- NO adsorbed on Al-terminated D023-ZrAl3(110): RPBE//rev-vdW-DF2 (remark: the same calculation in rev-vdW-DF2 missed its lab check; some starts fell apart, so it may be short-lived) adsorption energy, with more negative values meaning stronger binding -2.23 eV, formation energy referenced to gas-phase NH3, H2O and H2 1.86 eV
- low-density non-crystalline SiO2, reaction Si-O + NH3 → Si-NH2 + H-O of one molecule with one Si-O bond, attack on Si bonded to 4 O, cleaving one typical 1.61 Å bond to O that bridges 2 Si at 146°: r2SCAN+rVV10 (remark: barely checked against measurements; the glass is a bond-switching model; probably about 0.2 eV too low, to judge by coupled cluster on molecules) transition state energy E_TS (referenced to the free gas and pristine glass) 1.66 eV
- amorphous oxide of In and Ga in the atomic ratio 2:1, O atom (bonded to 3 In; 2.92 Å from the defect) at an O vacancy with one H 2.6 Å away (charge -1; as H on metal; the missing O was bonded to 2 In and 1 Ga; the metals nearest to the vacant site are In at 1.4 Å, In at 1.9 Å, Ga at 2.2 Å, In at 3.4 Å and In at 3.4 Å): r²SCAN (remark: such values missed their lab check; a learned potential made the glass; metals trap two of the electrons, and in HSE06 such forms are almost never as stable as charge +1) oxygen-17 quadrupolar coupling C_Q 2.93 MHz, electric-field-gradient (EFG) asymmetry η 0.42
- layer of H adatoms on the (100) surface of Ir, slab cell with a surface area of 1.19 nm²: harmonic free energies on rev-vdW-DF2 (remark: rough, and ignores reactions) steady coverage at thermodynamic equilibrium under 10 Pa H2 at 200 °C 13.4 per nm², steady coverage at thermodynamic equilibrium under 10 Pa H2 at 300 °C 13.4 per nm², steady coverage at thermodynamic equilibrium under 10 Pa H2 at 400 °C 0.0 per nm²